Simulation summary

- C₁₃H₁₀BrN₅O₈ [P1]: r2SCAN+rVV10 valence-band separation E_v1 − E_v2 0.22 eV
- AlSiCN [P3m1]: r²SCAN valence-band separation E_v1 − E_v2 0.00 eV
- PtC₁₀N₂H₈Br₂Cl₂ [P-1]: r2SCAN+rVV10 valence-band separation E_v1 − E_v2 0.18 eV
- Ac1 Na1 Te2 [R-3m]: r2SCAN+rVV10 valence-band separation E_v1 − E_v2 0.07 eV
- Ag1 As1 Be1 O4 [I-4]: r²SCAN valence-band separation E_v1 − E_v2 0.64 eV
- C₂₀H₁₄ClNO₂ [P-1]: r2SCAN+rVV10 valence-band separation E_v1 − E_v2 0.21 eV
- ordered Mg₀.₅Cd₀.₅Se₀.₅S₀.₅ [R3m]: r2SCAN+rVV10 valence-band separation E_v1 − E_v2 0.00 eV
- C11H8O3 [P-1]: r2SCAN+rVV10 valence-band separation E_v1 − E_v2 0.02 eV
- Ba2 Ca1 Se4 Sn1 [P2/m]: r2SCAN+rVV10 valence-band separation E_v1 − E_v2 1.02 eV
- ordered In₀.₅Al₀.₅F₂ [P4/mmm]: r²SCAN valence-band separation E_v1 − E_v2 2.47 eV
- CsCdRhF6 [Imma]: r²SCAN valence-band separation E_v1 − E_v2 0.00 eV
- Ca1 Mo1 O6 Se1 [P-1]: r²SCAN valence-band separation E_v1 − E_v2 0.01 eV
- Ga2 Sr1 Te4 [Cccm]: r2SCAN+rVV10 valence-band separation E_v1 − E_v2 0.00 eV
- Cd1 Cs1 La1 Te3 [Cmcm]: r2SCAN+rVV10 valence-band separation E_v1 − E_v2 0.00 eV
- MgZr(PO₄)₂·4H₂O [P-1]: r²SCAN valence-band separation E_v1 − E_v2 0.01 eV
- Cl8 Cs3 Pb1 Tl3 [R-3m]: r2SCAN+rVV10 valence-band separation E_v1 − E_v2 0.00 eV